orthorhombic Cu$_3$Ga$_2$Ni$_3$ (Pmmm, no. 47) / MACE-MPA-0 (machine-learned potential) / formation energy per atom -0.22 eV/atom
orthorhombic Co$_2$Fe$_3$MnPt$_4$ (Pmm2, no. 25) / r2SCAN / formation energy per atom -0.22 eV/atom
Mg2Cd2HgTe5 (Cm) / r2SCAN / formation energy per atom -0.68 eV/atom
C10H12P2O4 (P-1) / rVV10 / formation energy per atom -0.31 eV/atom